| Compound | Space group | System | Method | Bulk modulus B0 [GPa] | lab value |
|---|---|---|---|---|---|
| Cd2SeTe | R3m, No. 160 | - | r2SCAN | 46 | - |
| VH2 (vanadium hydride) | Fm-3m, No. 225 | lattice fixed to that of TiH2 | PBEsol | 99 | - |
| Ru | Fm-3m | - | SevenNet-l3i5 (machine-learned potential) | 318 | Ru (P63/mmc): bulk modulus 310.6 GPa (single crystal, 298 K, Reuss value from single-crystal elastic constants) |
| rock-salt TaC | Fm-3m | - | PBEsol | 345 | bulk modulus 330 GPa (298 K, isothermal) |